Calculated properties

Q: What does LAK give for orthorhombic Ni$_{3}$Sb [Pmmn] (with b the longer of the a and b axes) (remark: not checked against measurements)?
A: The ballistic conductance per area (across the (111) plane) is 0.900 ×10¹⁵ S/m² and the ballistic conductance per area (mean over all planes) is 0.876 ×10¹⁵ S/m².

Q: What does r2SCAN+SOC give for orthorhombic YPdGe [Imm2] (r²SCAN meta-GGA geometry, axes labelled b, c, a from longest to shortest)?
A: The ballistic conductance per area (across the (111) plane) is 0.375 ×10¹⁵ S/m².

Q: What does GGA-PBEsol give for hexagonal ScRuP [P$\bar{6}$2m] (r2SCAN-optimized geometry)?
A: The ballistic conductance per area (across the (0001) plane) is 0.832 ×10¹⁵ S/m², the ballistic conductance per area (across the (10-10) plane) is 0.148 ×10¹⁵ S/m², the ballistic conductance per area (across the (11-20) plane) is 0.148 ×10¹⁵ S/m² and the ballistic conductance per area (across the (10-11) plane) is 0.707 ×10¹⁵ S/m².

Q: What does HSE give for Y3Ge4 [Cmcm] (r2SCAN structure, axes a < b < c)?
A: The ballistic conductance per area (across the (111) plane) is 0.282 ×10¹⁵ S/m².

Task: estimate the LAK result for cubic Y$_{6}$Pt$_{13}$Ga$_{4}$ [Im$\bar{3}$m] (r2SCAN-optimized geometry).
Answer: ballistic conductance per area (across the (001) plane) 0.245 ×10¹⁵ S/m², ballistic conductance per area (across the (110) plane) 0.250 ×10¹⁵ S/m² and ballistic conductance per area (across the (111) plane) 0.254 ×10¹⁵ S/m²

Q: What does HSE give for tetragonal Nb$_{5}$Pd$_{4}$As$_{4}$ [I4/m] (r2SCAN-optimized geometry)?
A: The ballistic conductance per area (across the (001) plane) is 0.343 ×10¹⁵ S/m², the ballistic conductance per area (across the (100) plane) is 0.260 ×10¹⁵ S/m², the ballistic conductance per area (across the (110) plane) is 0.260 ×10¹⁵ S/m², the ballistic conductance per area (across the (101) plane) is 0.336 ×10¹⁵ S/m² and the ballistic conductance per area (across the (111) plane) is 0.328 ×10¹⁵ S/m².

Task: estimate the r2SCAN+SOC result for B2 PdBe [Pm-3m] (remark: not checked against measurements; the lattice has imaginary phonons at 295 K in one or more functionals).
Answer: ballistic conductance per area (across the (001) plane) 0.922 ×10¹⁵ S/m², ballistic conductance per area (across the (110) plane) 0.919 ×10¹⁵ S/m², ballistic conductance per area (across the (111) plane) 0.955 ×10¹⁵ S/m² and ballistic conductance per area (mean over all planes) 0.934 ×10¹⁵ S/m²

Task: estimate the HSE result for TaCoB2 [Pnma] (r2SCAN structure, axes b < a < c).
Answer: ballistic conductance per area (across the (001) plane) 0.241 ×10¹⁵ S/m², ballistic conductance per area (across the (100) plane) 0.146 ×10¹⁵ S/m², ballistic conductance per area (across the (010) plane) 0.203 ×10¹⁵ S/m², ballistic conductance per area (across the (110) plane) 0.198 ×10¹⁵ S/m², ballistic conductance per area (across the (101) plane) 0.195 ×10¹⁵ S/m² and ballistic conductance per area (across the (011) plane) 0.213 ×10¹⁵ S/m²

Task: estimate the GGA-PBEsol result for orthorhombic TiRuSi [Pnma] (r2SCAN cell and atomic positions, with c > a > b).
Answer: ballistic conductance per area (across the (111) plane) 0.149 ×10¹⁵ S/m²

Q: What does r²SCAN give for orthorhombic ZrPtSi [Pnma] (r2SCAN cell and atomic positions, with c > a > b)?
A: The ballistic conductance per area (across the (111) plane) is 0.0609 ×10¹⁵ S/m².

Q: What does r2SCAN+SOC give for Pd5HgAs [P4/mmm] (r2SCAN structure)?
A: The ballistic conductance per area (across the (001) plane) is 0.581 ×10¹⁵ S/m², the ballistic conductance per area (across the (100) plane) is 0.499 ×10¹⁵ S/m², the ballistic conductance per area (across the (110) plane) is 0.549 ×10¹⁵ S/m², the ballistic conductance per area (across the (101) plane) is 0.535 ×10¹⁵ S/m² and the ballistic conductance per area (across the (111) plane) is 0.543 ×10¹⁵ S/m².

Q: What does GGA-PBEsol give for ScPtP [Pnma] (r2SCAN structure, axes b < a < c)?
A: The ballistic conductance per area (across the (111) plane) is 0.0536 ×10¹⁵ S/m².

Q: What does r²SCAN give for ScGe [Cmcm] (r2SCAN structure, axes c < a < b)?
A: The ballistic conductance per area (across the (001) plane) is 0.780 ×10¹⁵ S/m², the ballistic conductance per area (across the (100) plane) is 0.231 ×10¹⁵ S/m², the ballistic conductance per area (across the (010) plane) is 0.316 ×10¹⁵ S/m², the ballistic conductance per area (across the (110) plane) is 0.253 ×10¹⁵ S/m², the ballistic conductance per area (across the (101) plane) is 0.580 ×10¹⁵ S/m² and the ballistic conductance per area (across the (011) plane) is 0.733 ×10¹⁵ S/m².

Q: What does LAK give for La3Al11 [Immm] (r2SCAN structure, axes a < b < c)?
A: The ballistic conductance per area (across the (001) plane) is 0.289 ×10¹⁵ S/m², the ballistic conductance per area (across the (100) plane) is 0.272 ×10¹⁵ S/m², the ballistic conductance per area (across the (010) plane) is 0.289 ×10¹⁵ S/m², the ballistic conductance per area (across the (110) plane) is 0.278 ×10¹⁵ S/m², the ballistic conductance per area (across the (101) plane) is 0.274 ×10¹⁵ S/m² and the ballistic conductance per area (across the (011) plane) is 0.295 ×10¹⁵ S/m².

Task: estimate the HSE result for tetragonal Mg$_{2}$Ir$_{5}$SiB$_{2}$ [P4/mbm] (r2SCAN-optimized geometry).
Answer: ballistic conductance per area (across the (001) plane) 0.373 ×10¹⁵ S/m², ballistic conductance per area (across the (100) plane) 0.215 ×10¹⁵ S/m², ballistic conductance per area (across the (110) plane) 0.209 ×10¹⁵ S/m², ballistic conductance per area (across the (101) plane) 0.364 ×10¹⁵ S/m² and ballistic conductance per area (across the (111) plane) 0.356 ×10¹⁵ S/m²

Q: What does HSE give for orthorhombic ScCuSi [Pnma] (r2SCAN cell and atomic positions, with c > a > b)?
A: The ballistic conductance per area (across the (111) plane) is 0.172 ×10¹⁵ S/m².

Task: estimate the LAK result for tetragonal Pt$_{5}$AlP [P4/mmm] (r2SCAN-optimized geometry).
Answer: ballistic conductance per area (across the (001) plane) 0.211 ×10¹⁵ S/m², ballistic conductance per area (across the (100) plane) 0.178 ×10¹⁵ S/m², ballistic conductance per area (across the (110) plane) 0.179 ×10¹⁵ S/m², ballistic conductance per area (across the (101) plane) 0.191 ×10¹⁵ S/m² and ballistic conductance per area (across the (111) plane) 0.184 ×10¹⁵ S/m²

Q: What does HSE give for tetragonal LaAuAl$_{3}$ [I4mm] (r2SCAN-optimized geometry)?
A: The ballistic conductance per area (across the (001) plane) is 0.309 ×10¹⁵ S/m², the ballistic conductance per area (across the (100) plane) is 0.344 ×10¹⁵ S/m², the ballistic conductance per area (across the (110) plane) is 0.319 ×10¹⁵ S/m², the ballistic conductance per area (across the (101) plane) is 0.346 ×10¹⁵ S/m² and the ballistic conductance per area (across the (111) plane) is 0.324 ×10¹⁵ S/m².

Task: estimate the GGA-PBEsol result for cubic LiPtGa$_{2}$ [Fm$\bar{3}$m] (remark: not checked against measurements).
Answer: ballistic conductance per area (across the (001) plane) 0.683 ×10¹⁵ S/m², ballistic conductance per area (across the (110) plane) 0.669 ×10¹⁵ S/m², ballistic conductance per area (across the (111) plane) 0.692 ×10¹⁵ S/m² and ballistic conductance per area (mean over all planes) 0.681 ×10¹⁵ S/m²

Task: estimate the r²SCAN result for hexagonal LaAu$_{2}$ [P6/mmm] (r2SCAN-optimized geometry) (remark: the lattice has imaginary phonons at 295 K in one or more functionals).
Answer: ballistic conductance per area (across the (0001) plane) 0.467 ×10¹⁵ S/m², ballistic conductance per area (across the (10-10) plane) 0.634 ×10¹⁵ S/m², ballistic conductance per area (across the (11-20) plane) 0.649 ×10¹⁵ S/m² and ballistic conductance per area (across the (10-11) plane) 0.586 ×10¹⁵ S/m²

Task: estimate the r²SCAN result for KAu3Sn3 [Pmmn] (r2SCAN structure, axes a < b < c).
Answer: ballistic conductance per area (across the (111) plane) 0.379 ×10¹⁵ S/m²

Q: What does GGA-PBEsol give for CrB-type YGe [Cmcm] (r2SCAN-relaxed structure, c < a < b)?
A: The ballistic conductance per area (across the (001) plane) is 0.688 ×10¹⁵ S/m², the ballistic conductance per area (across the (100) plane) is 0.180 ×10¹⁵ S/m², the ballistic conductance per area (across the (010) plane) is 0.283 ×10¹⁵ S/m², the ballistic conductance per area (across the (110) plane) is 0.202 ×10¹⁵ S/m², the ballistic conductance per area (across the (101) plane) is 0.518 ×10¹⁵ S/m² and the ballistic conductance per area (across the (011) plane) is 0.649 ×10¹⁵ S/m².

Task: estimate the HSE result for tetragonal BaNb$_{7}$O$_{9}$ [P4/mmm] (r2SCAN-optimized geometry).
Answer: ballistic conductance per area (across the (001) plane) 0.0868 ×10¹⁵ S/m², ballistic conductance per area (across the (100) plane) 0.275 ×10¹⁵ S/m², ballistic conductance per area (across the (110) plane) 0.264 ×10¹⁵ S/m², ballistic conductance per area (across the (101) plane) 0.261 ×10¹⁵ S/m² and ballistic conductance per area (across the (111) plane) 0.259 ×10¹⁵ S/m²

Q: What does r2SCAN+SOC give for tetragonal PdCu$_{4}$ [P4$_{2}$/m] (r2SCAN-optimized geometry)?
A: The ballistic conductance per area (across the (001) plane) is 0.825 ×10¹⁵ S/m², the ballistic conductance per area (across the (100) plane) is 0.729 ×10¹⁵ S/m², the ballistic conductance per area (across the (110) plane) is 0.733 ×10¹⁵ S/m², the ballistic conductance per area (across the (101) plane) is 0.755 ×10¹⁵ S/m² and the ballistic conductance per area (across the (111) plane) is 0.734 ×10¹⁵ S/m².

Task: estimate the LAK result for hexagonal YNi$_{3}$Ga$_{2}$ [P6/mmm] (r2SCAN-optimized geometry).
Answer: ballistic conductance per area (across the (0001) plane) 0.832 ×10¹⁵ S/m², ballistic conductance per area (across the (10-10) plane) 0.251 ×10¹⁵ S/m², ballistic conductance per area (across the (11-20) plane) 0.246 ×10¹⁵ S/m² and ballistic conductance per area (across the (10-11) plane) 0.753 ×10¹⁵ S/m²

Task: estimate the r²SCAN result for 3R-Ta$_{2}$CS$_{2}$ (r2SCAN-optimized geometry) (remark: without dispersion, so weakly bound layers or chains may lie too far apart).
Answer: ballistic conductance per area (across the (0001) plane) 0.0935 ×10¹⁵ S/m², ballistic conductance per area (across the (10-10) plane) 0.475 ×10¹⁵ S/m², ballistic conductance per area (across the (11-20) plane) 0.480 ×10¹⁵ S/m² and ballistic conductance per area (across the (10-11) plane) 0.474 ×10¹⁵ S/m²

Task: estimate the GGA-PBEsol result for TaNiB [Cmcm] (r2SCAN structure, axes c < a < b).
Answer: ballistic conductance per area (across the (001) plane) 0.511 ×10¹⁵ S/m², ballistic conductance per area (across the (100) plane) 0.573 ×10¹⁵ S/m², ballistic conductance per area (across the (010) plane) 0.249 ×10¹⁵ S/m², ballistic conductance per area (across the (110) plane) 0.563 ×10¹⁵ S/m², ballistic conductance per area (across the (101) plane) 0.546 ×10¹⁵ S/m² and ballistic conductance per area (across the (011) plane) 0.500 ×10¹⁵ S/m²

Task: estimate the r2SCAN+SOC result for hexagonal Lu$_{3}$NiGa$_{5}$ [P$\bar{6}$2m] (r2SCAN-optimized geometry).
Answer: ballistic conductance per area (across the (0001) plane) 0.261 ×10¹⁵ S/m², ballistic conductance per area (across the (10-10) plane) 0.247 ×10¹⁵ S/m², ballistic conductance per area (across the (11-20) plane) 0.242 ×10¹⁵ S/m² and ballistic conductance per area (across the (10-11) plane) 0.274 ×10¹⁵ S/m²

Q: What does r2SCAN+SOC give for tetragonal Li$_{2}$CuSn$_{2}$ [I4$_{1}$/amd] (r2SCAN-optimized geometry)?
A: The ballistic conductance per area (across the (001) plane) is 0.368 ×10¹⁵ S/m², the ballistic conductance per area (across the (100) plane) is 0.431 ×10¹⁵ S/m², the ballistic conductance per area (across the (110) plane) is 0.436 ×10¹⁵ S/m², the ballistic conductance per area (across the (101) plane) is 0.433 ×10¹⁵ S/m² and the ballistic conductance per area (across the (111) plane) is 0.437 ×10¹⁵ S/m².

Task: estimate the GGA-PBEsol result for NbNiB [Cmcm] (r2SCAN structure, axes c < a < b).
Answer: ballistic conductance per area (across the (001) plane) 0.524 ×10¹⁵ S/m², ballistic conductance per area (across the (100) plane) 0.567 ×10¹⁵ S/m², ballistic conductance per area (across the (010) plane) 0.308 ×10¹⁵ S/m², ballistic conductance per area (across the (110) plane) 0.560 ×10¹⁵ S/m², ballistic conductance per area (across the (101) plane) 0.541 ×10¹⁵ S/m² and ballistic conductance per area (across the (011) plane) 0.515 ×10¹⁵ S/m²

Q: What does LAK give for C49 HfSi2 [Cmcm] (r2SCAN structure, axes c < a < b)?
A: The ballistic conductance per area (across the (001) plane) is 0.423 ×10¹⁵ S/m², the ballistic conductance per area (across the (100) plane) is 0.368 ×10¹⁵ S/m², the ballistic conductance per area (across the (010) plane) is 0.224 ×10¹⁵ S/m², the ballistic conductance per area (across the (110) plane) is 0.362 ×10¹⁵ S/m², the ballistic conductance per area (across the (101) plane) is 0.391 ×10¹⁵ S/m² and the ballistic conductance per area (across the (011) plane) is 0.416 ×10¹⁵ S/m².

Task: estimate the r²SCAN result for orthorhombic TaIrSi [Pnma] (r2SCAN cell and atomic positions, with c > a > b).
Answer: ballistic conductance per area (across the (001) plane) 0.135 ×10¹⁵ S/m², ballistic conductance per area (across the (100) plane) 0.153 ×10¹⁵ S/m², ballistic conductance per area (across the (010) plane) 0.190 ×10¹⁵ S/m², ballistic conductance per area (across the (110) plane) 0.178 ×10¹⁵ S/m², ballistic conductance per area (across the (101) plane) 0.147 ×10¹⁵ S/m² and ballistic conductance per area (across the (011) plane) 0.181 ×10¹⁵ S/m²